Calculated properties

a Si dangling bond (backed by two Si and one O) with added H near the interface of SiO2 on Si0.75Ge0.25(001) strained to Si (0.8 Å into the Si0.75Ge0.25 from interface 2) was studied in HISS (remark: one site in one model; a lower structure may be missing; the same calculation in HSE06 missed its lab check), where its dissociation energy for release of a free H atom, defect charge q = 0 in both initial and final states equals 3.39 eV, its energy gain upon attaching an isolated hydrogen atom with the electron chemical potential at the VBM of Si0.75Ge0.25 equals 2.97 eV, its hydrogen binding energy referenced to the isolated atom (Fermi energy at the center of the Si0.75Ge0.25 bandgap, positive if favorable) equals 3.39 eV and its BE w.r.t. free H atom (positive = bound, EF at Si0.75Ge0.25 CB edge) equals 3.39 eV.